Simulation summary

Compound	Case	Functional	Remark	Result
1L WS$_{2}$ covered by amorphous HfO$_{2}$	O atom (bonded to 3 Hf at 1.98 to 2.20 Å; 2.4 Å from the defect's centre; 2.6 Å into the amorphous HfO2 from the interface) at an O dangling bond (backed by three Hf) (charge -1; 1.6 Å into the amorphous HfO2 from the interface) in a stack	HSE06 ΔSCF on HSE06+D3(BJ) geometries	atoms' shifts narrowly missed their lab check; one small model of the interface	defect-induced shift in the O 1s binding energy of the same atom -0.22 eV
interface model of orthorhombic Hf$_{0.5}$Zr$_{0.5}$O$_{2}$(100) on a-SiO$_{2}$	O atom (bonded to 1 Si at 1.60 Å and 1 Hf at 2.05 Å with an angle of 99°; 4.5 Å from the defect's centre; 0.9 Å into the amorphous SiO2 from the interface) at an O vacancy (charge -2; 0.4 Å into the orthorhombic Hf0.5Zr0.5O2 from the interface) in a stack	PBEsol ΔSCF on HSE06 geometries	atoms' shifts narrowly missed their lab check; one small model of the interface; the alloy is an ordered stand-in	defect-induced shift in the O 1s binding energy of the same atom -0.52 eV; ΔE$_{B}$^initial(O 1s) vs. the same atom without the defect -0.54 eV; final-state term of ΔE$_{B}$(O 1s) relative to the same atom in the defect-free model 0.02 eV
a-GaZnO (Ga:Zn = 5:1)	O atom (neighbours Ga at 1.85 Å (which has 4 O), Ga at 1.94 Å (4 O), Ga at 2.05 Å (5 O); H at 2.25 Å; 2.25 Å from the defect) at interstitial H (charge -1; as H on metal; nearest metals Zn at 1.6 Å, Ga at 1.8 Å, Ga at 2.7 Å, Ga at 2.8 Å and Ga at 2.8 Å)	LAK ΔSCF on r²SCAN geometries	not checked against measurements; a learned potential made the glass; usually not the lowest form at this charge; without the cell's charged background, about 0.2 eV higher per unit of positive charge	O 1s chemical shift in binding energy, referenced to the average of all O sites in the defect-free film -0.52 eV
amorphous indium gallium zinc oxide with an atomic ratio of In:Ga:Zn = 2:3:1	O atom (neighbours Ga at 1.85 Å (which has 5 O), Ga at 1.89 Å (5 O), Zn at 2.18 Å (4 O); 2.87 Å from the defect) at an O vacancy holding one H (charge -1; as H on metal; the missing O was bonded to 1 In, 1 Ga and 1 Zn; nearest metals In at 1.8 Å, Zn at 2.1 Å, Ga at 2.3 Å, In at 3.2 Å and In at 3.3 Å)	LAK ΔSCF on r²SCAN geometries	not checked against measurements; a learned potential made the glass; it may ionize in a larger cell; metals trap two of the electrons, and in HSE06 such forms are almost never as stable as charge +1; includes a lasting rearrangement of the glass; without the cell's charged background, about 0.2 eV higher per unit of positive charge	O 1s chemical shift in binding energy, referenced to the average of all O sites in the defect-free film -0.28 eV
adsorbate-free Mo (110) facet	O atom (bonded to P, and to 2 Mo of the surface) of intact adsorbed BuPO3H2, 0.65 nm⁻² coverage	RPBE ΔSCF on r²SCAN+rVV10 geometries	not checked against measurements	core-level O 1s binding-energy shift (relative to O bonded to P in gaseous BuPO3H2, after adding the adsorbate-free surface's work function) 0.15 eV
a-GaZnO (Ga:Zn = 2:1)	O atom (neighbours Ga at 1.85 Å (which has 4 O), Ga at 1.85 Å (4 O), Zn at 2.02 Å (4 O)), undefected host, quenched structure no. 4	LAK ΔSCF on r²SCAN geometries	not checked against measurements; a learned potential made the glass	O 1s chemical shift in binding energy, referenced to the average of all O sites in the defect-free film -0.02 eV
amorphous SiO2 between TiN(001) electrodes with 1.7 more O per nm²	O atom (bonded to 1 Si at 1.61 Å and 1 Ti at 1.89 Å with an angle of 116°; 4.2 Å from the defect's centre; 1.9 Å into the amorphous SiO2 from the electrode's outer plane) at La on Si's site (2.9 Å into the amorphous SiO2 from the electrode's outer plane) in a stack	PBEsol ΔSCF on r²SCAN geometries	atoms' shifts narrowly missed their lab check; one small model of the interface; atoms move off their sites	defect-induced shift in the O 1s binding energy of the same atom -2.56 eV; ΔE$_{B}$^initial(O 1s) vs. the same atom without the defect -1.78 eV; final-state term of ΔE$_{B}$(O 1s) relative to the same atom in the defect-free model -0.78 eV
zircon-type HfSiO$_{4}$	vanadium-for-Hf substitution, charge +1, atom: O with 1 Si at 1.66 Å, 1 V at 1.96 Å and 1 Hf at 2.37 Å, 2.0 Å from the defect	PBEsol ΔSCF on r²SCAN geometries	such values missed their lab check	O 1s core-electron binding energy shift (ΔCEBE) relative to the pristine lattice 0.27 eV
SiO$_{2}$/Si(001)	added O atom (bonded to 2 Si at 1.64 to 1.65 Å with an angle of 136°; 0.7 Å into the Si from the interface) at a Si dangling bond (backed by three Si, a model of the Pb1 centre) with added O (charge 0; spin moment 1 μB; 0.6 Å into the Si from the interface) in a stack	PBEsol ΔSCF on HSE06 geometries	atoms' shifts narrowly missed their lab check; one small model of the interface; the mean of any spin-split line; the defect has rebonded away from its first site; includes this model's interface dipole	O 1s XPS peak shift toward higher binding energy from the average position inside the amorphous SiO$_{2}$ before the defect is introduced -1.58 eV
amorphous SiO2 on amorphous InGaZnO4	O atom (bonded to 1 Ga at 1.94 Å and 3 Zn at 1.98 to 2.09 Å; 2.9 Å from the defect's centre; 2.2 Å into the amorphous InGaZnO4 from the interface) at interstitial O (charge -2; 1.8 Å into the amorphous InGaZnO4 from the interface) in a stack	r²SCAN ΔSCF on HSE06 geometries	atoms' shifts narrowly missed their lab check; one small model of the interface; includes a wider rearrangement of the stack	O 1s XPS peak shift toward higher binding energy from the average position inside the amorphous InGaZnO$_{4}$ before the defect is introduced -0.03 eV
HfO2 on Si(001)	O atom (bonded to 2 Hf at 1.96 to 1.99 Å with an angle of 128°; 4.0 Å from the defect's centre; 2.4 Å into the amorphous HfO2 from the interface) at an O vacancy (charge 0; 3.2 Å into the amorphous HfO2 from the interface) in a stack	HSE06 ΔSCF	atoms' shifts narrowly missed their lab check; one small model of the interface	defect-induced shift in the O 1s binding energy of the same atom 0.01 eV
4H-SiC(11-20) with an overlayer of SiO$_{2}$	O atom (bonded to 3 Si at 1.71 to 1.87 Å; 2.3 Å from the defect's centre; 0.5 Å into the 4H-SiC from the interface) at a Si vacancy (charge +1; spin moment 1 μB; 2.2 Å into the 4H-SiC from the interface) in a stack	PBEsol ΔSCF on HSE06 geometries	atoms' shifts narrowly missed their lab check; one small model of the interface; the mean of any spin-split line; includes a wider rearrangement of the stack; atoms move off their sites; includes this model's interface dipole	O 1s XPS peak shift toward higher binding energy from the average position inside the amorphous SiO$_{2}$ before the defect is introduced 1.19 eV
α-cristobalite SiO2(101) with 4.9 single silanols per nm²	O atom (in C9H22O4V; bonded to C and V; one of 3 alike) of the adsorbed product of the step O-H* + VO(OiPr)3 → O-V(OH)(OiPr)3*, coverage 0.61 per nm²	PBEsol ΔSCF on r²SCAN+rVV10 geometries	not checked against measurements; the product may have lower forms	core-level O 1s binding-energy shift (relative to O bonded to C and V in gaseous VO(OiPr)3) 0.33 eV
amorphous indium gallium zinc oxide with an atomic ratio of In:Ga:Zn = 2:1:3	O atom (neighbours Zn at 1.98 Å (which has 4 O), Ga at 2.00 Å (5 O), Zn at 2.05 Å (4 O), In at 2.28 Å (6 O)), undefected host, quenched structure no. 6	r²SCAN ΔSCF	not checked against measurements; a learned potential made the glass	O 1s chemical shift in binding energy, referenced to the average of all O sites in the defect-free film 0.39 eV
amorphous indium gallium zinc oxide with an atomic ratio of In:Ga:Zn = 1:1:4	O atom (neighbours Zn at 1.95 Å (which has 4 O), Zn at 2.04 Å (3 O), Zn at 2.05 Å (4 O), In at 2.14 Å (5 O); 2.53 Å from the defect) at an O vacancy holding one H (charge +1; as H on metal; the missing O was bonded to 1 In and 3 Zn; nearest metals Zn at 1.8 Å, Zn at 1.8 Å, Zn at 2.0 Å, In at 2.4 Å and Ga at 3.6 Å)	LAK ΔSCF on r²SCAN geometries	not checked against measurements; a learned potential made the glass; without the cell's charged background, about 0.2 eV higher per unit of positive charge	O 1s chemical shift in binding energy, referenced to the average of all O sites in the defect-free film 0.29 eV
hydroxylated monoclinic ZrO2(-111), with 4.5 bridging OH per nm²	O atom (bonded to C, and to Zr of the surface) of intact adsorbed tBuCOOH, coverage 0.75 per nm²	PBEsol ΔSCF on r²SCAN+rVV10 geometries	not checked against measurements; at best metastable, as a reacted form is lower	core-level O 1s binding-energy shift (relative to O bonded to C in gaseous tBuCOOH) -0.76 eV